Compound; Case; Functional; Remark; Lower end of the Mo–Mo bond-length range [angstrom]; Largest bond length d(Mo–Mo) [angstrom]; Substrate–adsorbate bond distance d(Mo–N) [angstrom]
clean Mo(110) surface; "surface Mo atom (bonded to 10 Mo, and to N of the adsorbate; 0.1 Å above the adsorbate-free surface's top heavy atom; one of 3 alike) beside the adsorbed product of the step NMe2* → NMe* + CH3* (earlier: NMe2 is adsorbed alone), 0.89 nm⁻² coverage"; r2SCAN+rVV10; the product may have lower forms; 2.64; 3.14; 2.09